First-principles data

The complex formed by interstitial Be and substitutional Li on the Ga site in wurtzite GaN (charge +1, spin 1/2, about Cs symmetry, nucleus: Ga with 4 N at 1.94 to 1.95 Å, 3.49 Å from the atom with the most spin) was studied in DD-PBE0 on HSE06 geometries, where its quadrupole coupling eQVzz/h of ⁶⁹Ga equals -2.28 MHz and its net spin on the atom (in its Voronoi cell) equals -0.002 electrons.